First-principles data

| Compound | System | Functional | Remark | Result |
|---|---|---|---|---|
| aluminum nitride | Ru dopant on an Al site, charge +2, spin 1/2, about Cs symmetry, nucleus: N with 1 Ru at 1.86 Å and 3 Al at 1.96 to 2.01 Å, 1.86 Å from the atom with the most spin | r²SCAN on HSE06 geometries | - | ¹⁴N NQCC 1.85 MHz; local spin population from Voronoi analysis 0.097 electrons |
| beta-silicon nitride | Rh interstitial, charge 0, spin 1/2, about C1 symmetry, nucleus: N with 3 Si at 1.74 to 1.76 Å and 1 Rh at 2.43 Å, 2.43 Å from the atom with the most spin | r²SCAN on HSE06 geometries | - | ¹⁴N NQCC -1.55 MHz; local spin population from Voronoi analysis 0.015 electrons |
| hexagonal boron nitride | B vacancy defect adjacent to a Si dopant on a B site, at the measured lattice, charge -3, spin 1/2, about C1 symmetry, nucleus: N with 2 B at 1.41 to 1.45 Å and 1 Si at 1.71 Å, 1.71 Å from the atom with the most spin | DD-PBE0 on HSE06 geometries | the sign means little, as η is near 1 | ¹⁴N NQCC -0.42 MHz |
| gallium nitride | Cr dopant on a Ga site, charge -1, spin 2, about C3v symmetry, nucleus: N with 3 Ga at 1.92 Å and 1 Cr at 2.02 Å, 2.02 Å from the atom with the most spin | r²SCAN on HSE06 geometries | - | ¹⁴N NQCC -0.94 MHz; local spin population from Voronoi analysis 0.019 electrons |